Simulation summary

- [Co(C₂H₅O₇P₂)(H₂O)₃]⁰(aq), octahedral, quintet, ligand bound by 1 alcohol O and 2 phosphoryl O, protonated at phosphoryl O ×2; ligand, in any protonation state: 1-hydroxyethane-1,1-diphosphonate: B3LYP-D4/C-PCM with 12 explicit outer waters (remark: a ligand is largely a radical, so the oxidation state is only formal) mean bond length from Co to the ligand's alcohol O 2.037 angstrom, ⟨r(Co–O_phosphoryl)⟩ 2.119 angstrom, average Co–OH₂ bond length 2.098 angstrom, number of hydrogen bonds accepted from the solute by outer-shell water molecules 7, number of H-bonds accepted from outer-shell waters 6